Computed values

At the LDA level, Mg2Y3 [P4/mmm, no. 123] (pressure: 6 GPa) shows a V/N of 23.6 Å^3/atom.
At the PBEsol level, IrSi2 [C2/m, no. 12] (cell parameters taken from IrGe2) shows a N(E) within ~0.2 eV of EF of 0.335 states/eV per atom.
At the GLLB-SC level, cubic hafnium(IV) nitride [I-43d, no. 220] (uniaxial [111] strain of +2.4%) shows a direction-averaged hole mass mh (harmonic mean) of 0.623 m₀.
According to rev-vdW-DF2, ordered In0.25Ga0.75Te0.5Se0.5 [Cm, no. 8] (uniaxial [010] strain of -3%) has an elastic strain energy of 5.406 meV atom⁻¹ and a uniaxial stress (tension positive) of -1.994 GPa.